DFT results

adsorbed AlH2(CH3) on the Al-terminated γ-TiAl(110) surface by optB88-vdW//rev-vdW-DF2 (remark: the same calculation in rev-vdW-DF2 missed its lab check) → adsorption energy ΔE_ads (exothermic negative) -1.94 eV, formation energy w.r.t. Al(s) + CH4(g) + H2(g) -0.54 eV
InGaZnO4 in the amorphous state, O atom (neighbours Ga at 1.84 Å (which has 4 O), Ga at 1.84 Å (4 O), Zn at 2.03 Å (4 O); 3.77 Å from the defect) at an O vacancy (charge 0; the missing O was bonded to 1 In and 2 Ga; nearest metals Ga at 1.9 Å, In at 2.2 Å, Ga at 3.0 Å, In at 3.0 Å and Zn at 3.5 Å) by r2SCAN (remark: not checked against measurements; a learned potential made the glass; includes a lasting rearrangement of the glass; with the core hole its sign may differ) → initial-state O 1s core-level binding energy shift relative to the O average in the defect-free film 0.00 eV, initial-state O 1s core-level binding energy shift relative to the same atom in the defect-free structure -0.89 eV